* cubic Mg3AuN in Pm-3m, neutral native Mg interstitial (Mg_i), 40-atom cell, chemical potentials of the pure elements: r2SCAN (remark: doubtful) energy of formation 2.81 eV
* orthorhombic Hf3ZrN4O2 in Amm2: MACE-MPA-0 (machine-learned potential) modulus of rigidity (Hill average) 34.64 GPa, Young's modulus (Voigt–Reuss–Hill average) 95.27 GPa, frequency of the highest optical mode at Γ in the computed cell 706.8 cm⁻¹, alloy formation enthalpy from the I4/mmm parent compounds Zr2N2O and Hf2N2O -5.237 meV per atom, Poisson's ratio ν_H in the Hill approximation 0.375, v_L (polycrystal) 5.083 km/s
* SnTaO3 in C2, (100) surface, 10.3 Å film: r2SCAN+D3(BJ)-ATM EA 4.72 eV
* Pd2Au3Sn2 in C2/m, (100) surface, 13.8 Å film: r2SCAN+SOC density of states N(E) averaged over approximately E_F ± 0.2 eV 0.255 states/eV per atom
* Zr2N in I41/amd, (001) surface, 7.1 Å film: r2SCAN E_vac − E_F 3.25 eV
* tetragonal SrAu2Al2 in P4/nmm: r2SCAN+SOC ΔH_f -0.73 eV per atom
* orthorhombic K2MgH3F in Immm, (100) surface plane, film thickness 9.9 Å: PBEsol EA 0.93 eV
* monoclinic Mg3Zn3S5Se in Cm, neutral Zn vacancy (V_Zn) (site 1 of 2), 36-atom cell, chemical potentials of the pure elements: PBEsol energy of formation 4.24 eV
* YRu4P12 in Im-3, S substituting for P, 1 in 24: PBEsol density of states N(E) averaged over approximately E_F ± 0.4 eV 0.148 states/eV per atom
* L12 FePd3, substitutional Sc on the Fe site (Sc_Fe), 1 in every 8 substituted: HSE12s density of states N(E) averaged over approximately E_F ± 0.4 eV 0.382 states/eV per atom, electron spin polarization in an energy window around E_F -34.12 %, total spin moment per cell 32.75 μB, largest local magnetic moment (spin contribution) 4.028 μB
* monoclinic BaSrGe3 in C2/c: r2SCAN+SOC density of states N(E) averaged over approximately E_F ± 0.4 eV 0.454 states/eV per atom
* UPdSn in P63/mmc, (10-10) surface, 8.5 Å film: PBEsol+SOC (remark: doubtful: the cells may be in different spin or electronic states, so their differences needn't come from the stated change) density of states N(E) averaged over approximately E_F ± 0.2 eV 1.655 states/eV per atom, largest local magnetic moment (spin contribution) 2.361 μB, largest single-atom μ_orb (magnitude) 1.396 μB
* cubic magnesium dioxide in Pa-3, substitutional Au on the Mg site (Au_Mg), 1 in every 16 substituted: r2SCAN+rVV10 total spin moment per cell 1 μB, largest local magnetic moment (spin contribution) 0.481 μB
* indium(III) arsenide, substitutional Nb on the In site (Nb_In), 25% Nb-doped: r2SCAN calculated energy of the lowest unoccupied state relative to the highest occupied state 0.000 eV
* hexagonal RbK2Bi in P-6m2, substitutional Na on the K site (Na_K) (next to 3 Bi and 6 K), 1 in every 12 substituted: r2SCAN ΔE_sub 0.02 eV
* NbWS3Se, Bi substituting for Se in a sheet, 1 in 6: LDA density of states N(E) averaged over approximately E_F ± 0.4 eV 0.449 states/eV per atom